- Rh2BeH2 (I4/mmm): r2SCAN volume 8.0 Å³/atom